1. monolayer PdS2 stacked on monolayer MoSTe: r²SCAN+rVV10 interlayer binding energy 16.95 meV/Å^2, interfacial distance 3.492 Å, interface dipole potential step 0.073 eV